Computed values

Task: estimate the r²SCAN molecular dynamics result for the recoil ejection of NH2 from the surface of rearranged form of α-cristobalite SiO2(101) with NH2 (kick along the outward normal to the group NH2 as a whole, which has 1 N-Si bond to the surface and whose N lies 0.89 Å below the highest atom, 1.63 nm² cell at 0 K, one trajectory after a recoil of 6.516 eV).
Answer: maximum retarding force on the recoiling NH2 fragment 4.68 eV/Å, NH2 rise at max. force 0.520 angstrom, angle between the NH2 velocity and the surface normal at the moment of escape 32 deg, in-plane COM kinetic energy of the outgoing NH2 as it escapes the surface 0.20 eV, rovibrational kinetic energy of NH2 as it clears the surface 0.08 eV and substrate kinetic energy as NH2 escapes from the surface 0.19 eV